monoclinic ordered AlP0.5As0.5 (Cc, monoclinic)
functional: HSEsol
remark: doubtful: it includes the strain energy of another functional's geometry
energy per atom referenced to the Cm atomic arrangement: -0.002 meV atom⁻¹

Ge2BiSbTe5 (P1), P1 order with 67% unlike pairs
functional: PET-MAD-S 1.6 (machine-learned potential)
remark: doubtful: the cells may differ in a second way, such as a distortion that only some of them made, so their differences needn't come from the stated change
energy per atom referenced to the Cm atomic arrangement: -2.719 meV atom⁻¹

orthorhombic Al2 Ga1 Sb3 (Imm2, orthorhombic)
functional: HSE06
remark: doubtful: it includes the strain energy of another functional's geometry
energy per atom referenced to the Cm atomic arrangement: -0.120 meV atom⁻¹

triclinic Cd1 O6 Ta1 V1 (P-1, triclinic), P-1 chemical order, 33% hetero-pairs
functional: HSEsol
remark: doubtful: it includes the strain energy of another functional's geometry
energy per atom referenced to the Cm atomic arrangement: -16.68 meV atom⁻¹

triclinic Bi2 Ge1 Sn1 Te5 (P1, triclinic), P1 chemical order, 56% hetero-pairs
functional: SCAN
remark: doubtful: it includes the strain energy of another functional's geometry
energy per atom referenced to the Cm atomic arrangement: 0.558 meV atom⁻¹

triclinic Ge2 Sb2 Te5 (P-1, triclinic), P-1 chemical order, 50% hetero-pairs
functional: HSE03
remark: doubtful: it includes the strain energy of another functional's geometry
energy per atom referenced to the Cm atomic arrangement: -0.896 meV atom⁻¹

triclinic ordered In0.5Ga0.25Al0.25N (P1, triclinic), P1 chemical order, 56% hetero-pairs
functional: PBEsol+D3(BJ)
remark: doubtful: it includes the strain energy of another functional's geometry
energy per atom referenced to the Cm atomic arrangement: 0.404 meV atom⁻¹

Pt2SeTe3 (Pm)
functional: r²SCAN
remark: doubtful: it includes the strain energy of another functional's geometry
energy per atom referenced to the Cm atomic arrangement: -0.939 meV atom⁻¹

monoclinic ordered Sn0.25Ge0.75Se (Pm, monoclinic)
functional: HSE06
remark: doubtful: it includes the strain energy of another functional's geometry
energy per atom referenced to the Cm atomic arrangement: 0.486 meV atom⁻¹

monoclinic ordered Al0.5Ga0.5As (Cm, monoclinic)
functional: GFN1-xTB (tight binding)
energy per atom referenced to the Cm atomic arrangement: 3.324 meV atom⁻¹

InGaAlAs3 (Pmn21)
functional: PBEsol
energy per atom referenced to the Cm atomic arrangement: 6.277 meV atom⁻¹

monoclinic Ge1 N2 O1 Si1 (Cc, monoclinic)
functional: PBEsol
energy per atom referenced to the Cm atomic arrangement: 6.199 meV atom⁻¹

monoclinic Mg4 O7 Zn3 (C2/m, monoclinic), C2/m chemical order, 43% hetero-pairs
functional: PBEsol
energy per atom referenced to the Cm atomic arrangement: 1.690 meV atom⁻¹

orthorhombic Al2 Ga1 P3 (Cmc21, orthorhombic), Cmc21 chemical order, 33% hetero-pairs
functional: MS2
remark: doubtful: it includes the strain energy of another functional's geometry
energy per atom referenced to the Cm atomic arrangement: -0.096 meV atom⁻¹

monoclinic As1 In5 N1 P3 (Cc, monoclinic), Cc chemical order, 42% hetero-pairs
functional: PET-OMat-S (machine-learned potential)
energy per atom referenced to the Cm atomic arrangement: -2.166 meV atom⁻¹

orthorhombic Cr1 Mo1 N2 (Pmma, orthorhombic)
functional: PBE
remark: doubtful: it includes the strain energy of another functional's geometry
energy per atom referenced to the Cm atomic arrangement: 21.32 meV atom⁻¹

orthorhombic ordered W0.5Mo0.5N (Pnnm, orthorhombic)
functional: PET-OMAD-S (machine-learned potential)
remark: doubtful: the cells may differ in a second way, such as a distortion that only some of them made, so their differences needn't come from the stated change
energy per atom referenced to the Cm atomic arrangement: 9.226 meV atom⁻¹

SnGeSb2Te5 (P1), P1 order with 44% unlike pairs
functional: PBE
remark: doubtful: it includes the strain energy of another functional's geometry
energy per atom referenced to the Cm atomic arrangement: -0.452 meV atom⁻¹

monoclinic Ge1 O7 Sc2 Si1 (C2/m, monoclinic), C2/m chemical order, 0% hetero-pairs
functional: SevenNet-0+D3(BJ) (machine-learned potential)
energy per atom referenced to the Cm atomic arrangement: 3.464 meV atom⁻¹

monoclinic ordered WSe1.5S0.5 (Pm, monoclinic)
functional: PET-OMAD-S (machine-learned potential)
remark: doubtful: it includes the strain energy of another functional's geometry
energy per atom referenced to the Cm atomic arrangement: 1.606 meV atom⁻¹

monoclinic ordered ZnTe0.75S0.25 (Cm, monoclinic), P1 chemical order, 46% hetero-pairs
functional: PW91
energy per atom referenced to the Cm atomic arrangement: -9.361 meV atom⁻¹

Sc3Al2InN6 (P1), P1 order
functional: LAK
remark: doubtful: it includes the strain energy of another functional's geometry
energy per atom referenced to the Cm atomic arrangement: -5.547 meV atom⁻¹

triclinic ordered In0.75Al0.25P0.75As0.25 (P1, triclinic)
functional: PBE
remark: doubtful: it includes the strain energy of another functional's geometry
energy per atom referenced to the Cm atomic arrangement: -0.063 meV atom⁻¹

orthorhombic ordered CdS0.5Se0.5 (Pmn21, orthorhombic)
functional: WC
remark: doubtful: it includes the strain energy of another functional's geometry
energy per atom referenced to the Cm atomic arrangement: -0.949 meV atom⁻¹